{"formula": "interstitial Si near the interface of SiO2 on Si(001) (model 3)", "case": "4.2 Å into the amorphous SiO2 from interface 1, bonded to 4 O at charge +2, bonded to 3 O + 1 Si at charge 0", "xc": "HISS", "remark": "one site in one model; one charge is only metastable; the defect moves or rebonds away from this site; the same calculation in HSE06 missed its lab check", "transition level above valence band of Si (+2/+1) [eV]": -0.60}
{"formula": "Ge on Si's site near the interface of HfO2/SiO2 on Si(001)", "case": "0.7 Å into the amorphous SiO2 from interface 2, the first interface of SiO2 with HfO2, at a site bonded to 4 O", "xc": "r²SCAN", "remark": "one site in one model; one charge is only metastable; includes a wider rearrangement of the stack; not converged with the cell's size; the same calculation in HSE06 missed its lab check", "transition level above valence band of Si (0/-2) [eV]": -0.14, "transition level above valence band of Si (-1/-2) [eV]": -0.59}
{"formula": "interstitial H near the interface of Si3N4 on Si(001)", "case": "1.5 Å into the amorphous Si3N4 from interface 2, bonded to 1 N at charge +1, bonded to 1 Si at charge -1", "xc": "TASK", "remark": "one site in one model; one charge is only metastable; the H stays a proton, with its electrons on the stack's own atoms; the same calculation in HSE06 missed its lab check", "transition level above valence band of Si (+1/0) [eV]": 1.74}
{"formula": "O vacancy near an interface of the Hf0.5Zr0.5O2/SiO2/Si(001) stack", "case": "3.6 Å into the amorphous Hf0.5Zr0.5O2 from interface 2, the first interface of SiO2 with Hf0.5Zr0.5O2, at a site bonded to 1 Hf + 3 Zr", "xc": "HSE06", "remark": "one site in one model; a metastable level; a nearby site is lower; a lower state of another sort isn't counted; this method missed its lab check", "transition level above valence band of Si (+1/0) [eV]": 0.67, "transition level below conduction band of Si (+1/0) [eV]": 0.45, "transition level above valence band of amorphous SiO2 (+1/0) [eV]": 4.15, "transition level below conduction band of amorphous SiO2 (+1/0) [eV]": 3.32, "transition level above valence band of amorphous Hf0.5Zr0.5O2 (+1/0) [eV]": 3.83, "transition level below conduction band of amorphous Hf0.5Zr0.5O2 (+1/0) [eV]": 1.48}